First-principles data

a-InGaZnO$_{4}$ at a low density of 4.75 g/cm³, O atom (bonded to 3 In and 1 Ga; 2.61 Å from the defect) at interstitial H (charge -1; as H on metal; nearest metals Ga at 1.7 Å, In at 2.0 Å, In at 2.4 Å, In at 3.2 Å and Ga at 3.4 Å) by r²SCAN (remark: such values missed their lab check; a learned potential made the glass; usually not the lowest form at this charge) -> nuclear quadrupole coupling constant C_Q of ¹⁷O 1.77 MHz, electric field gradient asymmetry parameter 0.80